Simulation summary

* SrAl2C2 (No. 164): DFT-PBEsol (remark: doubtful) average high-frequency dielectric constant 10.35, long-wavelength index of refraction (isotropic average) 3.217
* CdZn5Te6 (P3m1), on the lattice of MgZn5Te6: DFT-PBEsol (remark: doubtful) average high-frequency dielectric constant 8.999, long-wavelength index of refraction (isotropic average) 3.000
* NaBiHf2O6 (No. 146), ε_[11-20] = +3%, uniaxial: r²SCAN+D3(BJ)-ATM average high-frequency dielectric constant 4.599, long-wavelength index of refraction (isotropic average) 2.145
* Cs2SeF2Br4 (I4/mmm): DFT-PBEsol average high-frequency dielectric constant 3.625, long-wavelength index of refraction (isotropic average) 1.904, extraordinary minus ordinary refractive index -0.373
* Sr3CaSO3 (Amm2): DFT-r2SCAN average high-frequency dielectric constant 3.881, long-wavelength index of refraction (isotropic average) 1.970
* Li3Lu2ScTe6 (P-31m): DFT-PBEsol (remark: doubtful) average high-frequency dielectric constant 10.72, long-wavelength index of refraction (isotropic average) 3.274
* monoclinic Cu2SiS3 (Cc), +1.5% biaxial strain in the (001) plane: DFT-PBEsol (remark: doubtful) average high-frequency dielectric constant 9.281, long-wavelength index of refraction (isotropic average) 3.046
* ordered K0.25Na0.25Li0.5BeSb0.25P0.75 (No. 8): DFT-r2SCAN (remark: doubtful) average high-frequency dielectric constant 7.392, long-wavelength index of refraction (isotropic average) 2.719
* BaNb2O6 (barium metaniobate) (No. 12): r²SCAN+D3(BJ) average high-frequency dielectric constant 3.892, long-wavelength index of refraction (isotropic average) 1.973
* BaAg2SiTeS2Se (Cm): DFT-r2SCAN average high-frequency dielectric constant 6.485, long-wavelength index of refraction (isotropic average) 2.547
* Cu3PS4 (copper thiophosphate) (No. 31), -1.6% equibiaxial strain in (001): r²SCAN+D4 average high-frequency dielectric constant 8.693, long-wavelength index of refraction (isotropic average) 2.948
* V2MoO8 (No. 35), [010] axis strained by -2.25%, remaining dimensions unchanged: DFT-PBEsol (remark: doubtful) average high-frequency dielectric constant 6.379, long-wavelength index of refraction (isotropic average) 2.526